Computed values

| crystal | system | functional | remark | result |
|---|---|---|---|---|
| dissociation of adsorbed HCOOH into adsorbed CHOH and O on Ru(0001) with 1.3 preadsorbed ethylbenzene molecules per nm² | 1.59 nm² cell, PhEt: ethylbenzene | rev-vdW-DF2 | this method missed its lab check on clean surfaces' barriers; an adsorbed state may be short-lived | E_a of the reverse step, with the products adsorbed apart as the reference 0.99 eV |
| dissociation of adsorbed H2 into 2 adsorbed H atoms on Mo(110) at a F precoverage of 7.1 nm⁻² | 1.12 nm² of surface per periodic cell | optB88-vdW//rev-vdW-DF2 | the same calculation in rev-vdW-DF2 missed its lab check on clean surfaces' barriers; the saddle has no imaginary mode on a rigid slab; the saddle is mainly another motion than the bond's breaking | E_a of the reverse step, with the products adsorbed apart as the reference 0.83 eV; transition-state energy relative to the gas-phase reactant 0.04 eV; difference in gas-referenced transition-state energy between the covered and clean surfaces (covered − clean) 0.30 eV |
| MoBr2(ads) → MoBr(ads) + Br(ads) on MoSi2(112) (tetragonal, Si termination, O precoverage 12.1 nm⁻²) | 1.24 nm² of surface per periodic cell | r²SCAN+rVV10//rev-vdW-DF2 | the same calculation in rev-vdW-DF2 missed its lab check on clean surfaces' barriers; the surface itself rearranges; the layer rearranges into a higher form than its reference, and a lower one may exist; the layer has a lower arrangement that the search missed; the saddle has no imaginary mode on a rigid slab; may include a further rebuilding of the surface; the products may have a lower form, or attract | E_a of the reverse step, with the products adsorbed apart as the reference 0.96 eV |
| elementary step *SiH2Cl2 → *SiH2Cl + *Cl on Si-terminated C54-TiSi2(111) in the presence of 3.7 preadsorbed N(CH3)2 per nm² | 1.36 nm² of surface per periodic cell | rev-vdW-DF2 | this method missed its lab check on clean surfaces' barriers; the layer rearranges into a higher form than its reference, and a lower one may exist | E_a of the reverse step, with the products adsorbed apart as the reference 0.97 eV; transition-state energy relative to the gas-phase reactant 0.64 eV |
| the reaction ZnCl2* → ZnCl* + Cl* on Rh(111) precovered with 11.9 Zn per nm² | 1.01 nm² cell | rev-vdW-DF2 | this method missed its lab check on clean surfaces' barriers; the surface itself rearranges; the layer rearranges into a higher form than its reference, and a lower one may exist | E_a of the reverse step, with the products adsorbed apart as the reference 0.11 eV |
| loss of one hydrogen atom from CH3* to give CH2* + H* on Ir(111) precovered with CH3 at 7.8 per nm² | 1.03 nm² of surface per periodic cell | RPBE//rev-vdW-DF2 | the layer rearranges into a higher form than its reference, and a lower one may exist; an adsorbed state may be short-lived | E_a of the reverse step, with the products adsorbed apart as the reference 0.22 eV |
| H loss from adsorbed SiH2Cl2 to give SiHCl2* and H* on Co/Si-terminated CoSi(100) with 20.5 atoms/nm² of predeposited Co | 1.17 nm² of surface per periodic cell | rev-vdW-DF2 | this method missed its lab check on clean surfaces' barriers; an adsorbed state may be short-lived; the saddle is mainly another motion than the bond's breaking; further bonds break past the saddle | E_a of the reverse step, with the products adsorbed apart as the reference 2.26 eV |